Simulation summary

formula  symmetry  theory  L* value  CIELAB a*  CIE 1976 b* coordinate  colour coordinate C* (CIELAB)
Ag4 Bi1 In1  F-43m  r2SCAN  84  -2  -4  4
La2 Ni3 Zn1  Fmmm  r2SCAN  82  -1  1  2
Sc4SnTe4  C2/m  r2SCAN+rVV10  68  2  -3  4
Ag15In4Sn  P4/mmm  r2SCAN  93  -1  13  13
Ag1 La2 Ni4 P3  P-4m2  r2SCAN  73  0.00  0.00  0.00
La3 S2 Se1  Immm  r2SCAN+rVV10  60  28  10  30
Co4 Hf1 Ta1  F-43m  r2SCAN  82  2  0.00  2
Ca4 Sc1 Se5  I4/mmm  r2SCAN+rVV10  45  0.00  -9  9
N1 Pt1 Sr1  P4₂/mmc  r2SCAN  66  11  17  20
Ag3 Ni4 O12 Sr1  Im-3  r2SCAN+U  63  -4  -1  4
Pt1 Rh2 W1  Amm2  r2SCAN  83  1  -3  3
Al5 Cu5 Y2  Pmmm  r2SCAN  78  0.00  -1  1
Ga2 Sc1 Zr2  P4/mbm  r2SCAN  72  7  5  8
Al1 In4 Sr2 Zn3  P-4m2  r2SCAN  81  4  -1  4
Al3 Mg1 Sc4  P4/mmm  r2SCAN  81  -1  4  4
Ag1 Ga5 La6  Immm  r2SCAN  82  -2  2  3